First-principles data

reaction Ir(EtCp)(cod)* → Ir(cyclo[C(CHCH3)CHCHCHCH])(cod)* + H* on Ir(111) precovered with 3.7 NH per nm², 1.61 nm² cell, cod: 1,5-cyclooctadiene | harmonic transition-state theory on RPBE//rev-vdW-DF2 (remark: the search may have missed a lower arrangement of the layer; may be too fast, as any rise to the separated fragments isn't counted; the reactant is unbound in this method, so this means little) | log10(kf/s⁻¹) at 200 °C: -1.3 | log10(kf/s⁻¹) at 300 °C: 1.2 | log10(kf/s⁻¹) at 400 °C: 3.0
the reaction Ru(acac)2(CO)2* + H* → Ru(acac)(CO)2* + Hacac* on Ru(0001), Hacac: acetylacetone (enol), acac: acetylacetonate | harmonic transition-state theory on r2SCAN+rVV10//rev-vdW-DF2 (remark: the same calculation in rev-vdW-DF2 missed its lab check on barriers; a lower path, on which other bonds change too, may exist; only an estimate, as no saddle converged) | common logarithm of the rate constant of the forward reaction in s⁻¹ per site, at 200 °C and unit coverages: 0.1 | common logarithm of the rate constant of the forward reaction in s⁻¹ per site, at 300 °C and unit coverages: 2.6 | common logarithm of the rate constant of the forward reaction in s⁻¹ per site, at 400 °C and unit coverages: 4.4 | log10 of the reverse reaction rate per site in s⁻¹ at unit coverages and 300 °C: -4.3
reaction Rh(acac)(CO)2* → Rh(CH3C(O)CHC(CH2)O)(CO)2* + H* on Rh(111) precovered with 10.2 Si per nm², 1.57 nm² cell, acac: acetylacetonate | harmonic transition-state theory on RPBE//rev-vdW-DF2 (remark: may be too fast, as any rise to the separated fragments isn't counted) | log10(kf/s⁻¹) at 200 °C: 1.6 | log10(kf/s⁻¹) at 300 °C: 3.5 | log10(kf/s⁻¹) at 400 °C: 4.8 | reactive sticking coefficient at 300 °C (log10): -0.7
reaction Ti(CH3CH(CH3)O)3N* + H* → Ti(CH3CH(CH3)O)2N* + CH3CH(CH3)OH* on N/Ti-terminated TiN(100) | harmonic transition-state theory on r2SCAN+rVV10//rev-vdW-DF2 (remark: the same calculation in rev-vdW-DF2 missed its lab check on barriers; the saddle is only one stage's, and another may be higher; DFT didn't follow the whole path) | common logarithm of the rate constant of the forward reaction in s⁻¹ per site, at 200 °C and unit coverages: -5.1 | common logarithm of the rate constant of the forward reaction in s⁻¹ per site, at 300 °C and unit coverages: -2.0 | common logarithm of the rate constant of the forward reaction in s⁻¹ per site, at 400 °C and unit coverages: 0.2 | log10 of the reverse reaction rate per site in s⁻¹ at unit coverages and 300 °C: 9.1
elementary step CH₃I* + * → CH₃* + I* on Mo(321) | harmonic transition-state theory on rev-vdW-DF2 (remark: this method missed its lab check on barriers) | log10(kf/s⁻¹) at 200 °C: 11.8 | log10(kf/s⁻¹) at 300 °C: 11.9 | log10(kf/s⁻¹) at 400 °C: 12.0 | log10 of the reverse reaction rate per site in s⁻¹ at unit coverages and 300 °C: -8.8 | reactive sticking coefficient at 300 °C (log10): 0.0
the reaction HCl* → Cl* + H* on Co/Si-terminated CoSi2(110) | harmonic transition-state theory on RPBE//rev-vdW-DF2 | log10(kf/s⁻¹) at 200 °C: 11.7 | log10(kf/s⁻¹) at 300 °C: 11.7 | log10(kf/s⁻¹) at 400 °C: 11.7 | log10 of the reverse reaction rate per site in s⁻¹ at unit coverages and 300 °C: 5.0 | reactive sticking coefficient at 300 °C (log10): -3.4
dissociation step *AlH(CH₃) → *AlH + *CH₃ on the (110) facet of NiAl terminated by both Al and Ni | harmonic transition-state theory on optB88-vdW//rev-vdW-DF2 (remark: the same calculation in rev-vdW-DF2 missed its lab check on barriers) | log10(kf/s⁻¹) at 200 °C: 1.8 | log10(kf/s⁻¹) at 300 °C: 3.6 | log10(kf/s⁻¹) at 400 °C: 4.8 | log10 of the reverse reaction rate per site in s⁻¹ at unit coverages and 300 °C: 11.9
CH₃CH(CH₃)NC(CH₂)NCH(CH₃)CH₃* dissociation to CH₃CH(CH₃)NCCH₂* + CH₃CH(CH₃)N* on NiSi₂(111)-Si | harmonic transition-state theory on RPBE//rev-vdW-DF2 | log10(kf/s⁻¹) at 200 °C: 5.7 | log10(kf/s⁻¹) at 300 °C: 7.1 | log10(kf/s⁻¹) at 400 °C: 8.1 | log10 of the reverse reaction rate per site in s⁻¹ at unit coverages and 300 °C: 9.9